DFT results

Crystal & Symmetry & Functional & Result \\
\hline
K$_{3}$NaTh$_{2}$O$_{6}$ & C2/c & r²SCAN & d$_{NN}$(Th–O) 2.34 Å; d$_{NN}$(Na–O) 2.60 Å; d$_{NN}$(K–O) 2.68 Å \\
orthorhombic Sr3PuN4 & #42 & r²SCAN & mean atoms-in-molecules (AIM) charge on Sr 1.45 e; mean atoms-in-molecules (AIM) charge on Pu 2.02 e; mean atoms-in-molecules (AIM) charge on N -1.60 e \\